First-principles data

Task: estimate the HSE06 result for Mo on Zr's site in PbZrO3 (Pbam).
Answer: r_min(Mo–O), charge state q = +2 1.80 Å, Mo displacement from the ideal lattice site, charge state +2 0.08 Å, r_min(Mo–O), charge state q = +1 1.80 Å, Mo displacement from the ideal lattice site, charge state +1 0.05 Å, r_min(Mo–O), charge state q = 0 1.95 Å and Mo displacement from the ideal lattice site, charge state 0 0.07 Å

Task: estimate the DD-RSH-CAM result for interstitial Mo in cubic Sc2O3 (Ia-3).
Answer: r_min(Mo–O), charge state q = +6 1.85 Å, r_min(Mo–O), charge state q = +5 1.84 Å, r_min(Mo–O), charge state q = +4 1.94 Å, r_min(Mo–O), charge state q = +3 2.07 Å, r_min(Mo–O), charge state q = +2 2.11 Å and r_min(Mo–O), charge state q = +1 2.16 Å